Within a collision-limit estimate on ωB97M(2)//PBE0-D3(BJ), the gas-phase reaction Ti(NMe2)(OiPr)3 → Ti(NMe2)(OiPr)2 + OiPr (remark: not checked against measurements) is found to have a log10 k$_{∞}$ (s⁻¹), upper bound, 200 °C of -25.8, a log10 k$_{∞}$ (s⁻¹), upper bound, 300 °C of -17.7 and a log10 k$_{∞}$ (s⁻¹), upper bound, 400 °C of -12.0.
Within a collision-limit estimate on ωB97M-V//PBE0-D3(BJ), the gas-phase reaction [GaMe2(OiPr)]2 → 2 GaMe2(OiPr) (remark: not checked against measurements) is found to have a log10 k$_{∞}$ (s⁻¹), upper bound, 200 °C of -0.3, a log10 k$_{∞}$ (s⁻¹), upper bound, 300 °C of 3.4 and a log10 k$_{∞}$ (s⁻¹), upper bound, 400 °C of 5.9.
Within a collision-limit estimate on PBE0-D3(BJ), the gas-phase reaction Mg(acac)2(NHMe2) → Mg(acac)2 + HNMe2 (acac: acetylacetonato) (remark: not checked against measurements) is found to have a log10 k$_{∞}$ (s⁻¹), upper bound, 200 °C of 10.7, a log10 k$_{∞}$ (s⁻¹), upper bound, 300 °C of 12.0 and a log10 k$_{∞}$ (s⁻¹), upper bound, 400 °C of 12.8.
the gas-phase reaction [Ca(OiPr)2]2 → 2 Ca(OiPr)2 was studied in a collision-limit estimate on ωB97M(2)//PBE0-D3(BJ) (remark: not checked against measurements), where its log10 k$_{∞}$ (s⁻¹), upper bound, 200 °C equals -5.5, its log10 k$_{∞}$ (s⁻¹), upper bound, 300 °C equals -0.7 and its log10 k$_{∞}$ (s⁻¹), upper bound, 400 °C equals 2.7.
the gas-phase reaction RuCp(SiH3)(CO)2 → RuCp(CO)2 + SiH3 was studied in a collision-limit estimate on ωB97M-V//PBE0-D3(BJ) (remark: not checked against measurements), where its log10 k$_{∞}$ (s⁻¹), upper bound, 200 °C equals -15.2, its log10 k$_{∞}$ (s⁻¹), upper bound, 300 °C equals -9.2 and its log10 k$_{∞}$ (s⁻¹), upper bound, 400 °C equals -5.1.
the gas-phase reaction Zr(nBu)Cl3 → ZrCl3 + nBu was studied in a collision-limit estimate on PBE0-D3(BJ) (remark: not checked against measurements), where its log10 k$_{∞}$ (s⁻¹), upper bound, 200 °C equals -10.8, its log10 k$_{∞}$ (s⁻¹), upper bound, 300 °C equals -5.5 and its log10 k$_{∞}$ (s⁻¹), upper bound, 400 °C equals -1.8.
Within a collision-limit estimate on ωB97M-V//PBE0-D3(BJ), the gas-phase reaction Al(NHtBu)3 → Al(NHtBu)2 + NHtBu (remark: not checked against measurements) is found to have a log10 k$_{∞}$ (s⁻¹), upper bound, 200 °C of -25.6, a log10 k$_{∞}$ (s⁻¹), upper bound, 300 °C of -17.4 and a log10 k$_{∞}$ (s⁻¹), upper bound, 400 °C of -11.6.
Within a collision-limit estimate on ωB97M(2)//PBE0-D3(BJ), the gas-phase reaction GaH3(PH3) → GaH3 + PH3 (remark: not checked against measurements) is found to have a log10 k$_{∞}$ (s⁻¹), upper bound, 200 °C of 10.9, a log10 k$_{∞}$ (s⁻¹), upper bound, 300 °C of 11.8 and a log10 k$_{∞}$ (s⁻¹), upper bound, 400 °C of 12.3.
the gas-phase reaction TiH(NMe2)3 → Ti(NMe2)3 + H was studied in a collision-limit estimate on ωB97M-V//PBE0-D3(BJ) (remark: not checked against measurements), where its log10 k$_{∞}$ (s⁻¹), upper bound, 200 °C equals -14.0, its log10 k$_{∞}$ (s⁻¹), upper bound, 300 °C equals -8.7 and its log10 k$_{∞}$ (s⁻¹), upper bound, 400 °C equals -4.9.
Within a collision-limit estimate on r2SCAN-D4//PBE0-D3(BJ), the gas-phase reaction SiI3 → SiI2 + I (remark: not checked against measurements) is found to have a log10 k$_{∞}$ (s⁻¹), upper bound, 200 °C of -2.6, a log10 k$_{∞}$ (s⁻¹), upper bound, 300 °C of 0.7 and a log10 k$_{∞}$ (s⁻¹), upper bound, 400 °C of 3.0.
the gas-phase reaction [ZnCl(OtBu)]2 → 2 ZnCl(OtBu) was studied in a collision-limit estimate on CCSD(T)//PBE0-D3(BJ) (remark: not checked against measurements), where its log10 k$_{∞}$ (s⁻¹), upper bound, 200 °C equals -4.5, its log10 k$_{∞}$ (s⁻¹), upper bound, 300 °C equals -0.3 and its log10 k$_{∞}$ (s⁻¹), upper bound, 400 °C equals 2.6.
the gas-phase reaction [GaCl2(OAc)]2 → 2 GaCl2(OAc) was studied in a collision-limit estimate on ωB97M-V//PBE0-D3(BJ) (remark: not checked against measurements), where its log10 k$_{∞}$ (s⁻¹), upper bound, 200 °C equals 8.7, its log10 k$_{∞}$ (s⁻¹), upper bound, 300 °C equals 10.9 and its log10 k$_{∞}$ (s⁻¹), upper bound, 400 °C equals 12.4.